DFT results

AsGa6In2P7 (Cm, #8) by PBEsol → unit-cell edge length a 13.67 angstrom, b-axis length 7.879 angstrom, lattice parameter c 7.887 angstrom
Fe5Co3B8 (Pmm2), Mn substituting for Fe (site 2 of 5), 20% Mn by HSE06 → electronic DOS in a window of about ±0.4 eV centered on the Fermi energy 0.232 states/eV per atom, spin polarization around the Fermi energy -11.65 %, cell spin magnetic moment 12.69 Bohr magnetons, maximum site-projected spin moment 2.880 Bohr magnetons
Au3In2Sb (Cmcm), (010) surface, 11.1 Å film by PBEsol → work function φ 4.24 eV
AlCuTi4 (P4/mmm, #123), neutral Cu-on-Ti antisite defect (next to 4 Al and 8 Ti), relative to the pure elements, supercell of 24 atoms by r2SCAN → formation energy E_f 0.54 eV